First-principles data

Calculations on the Cd_{In} defect in chalcopyrite silver indium sulfide (I-42d) (on 1 of 8 sublattice sites) with r2SCAN+rVV10 yield a substitutional energy of 1.15 eV.

Calculations on S substituting for Sb in K2CuSb (Cmcm) (1 in 8) with HSE06 yield a theoretical largest eigenvalue gap in the neighborhood of the Fermi level of 1.495 eV and a theoretical HOMO-LUMO gap of 0.000 eV.

Calculations on orthorhombic Zn8SeTe7 (Pmm2) with PBEsol (remark: doubtful) yield an extinction coefficient at 589 nm of 0.258 and an extinction coefficient at 193 nm of 2.517.

Calculations on V3Cr2Ru (P4/mmm) with PET-OMat-S (machine-learned potential) yield a formation energy of -0.21 eV/atom.